Computed values

crystal; symmetry; theory; remark; direction-averaged hole mass mh (harmonic mean) [mₑ]
Sb₃AlAs₄; P3m1; r2SCAN; doubtful: it relaxed to a cell whose proportions differ from the given one's by over 8%; 0.540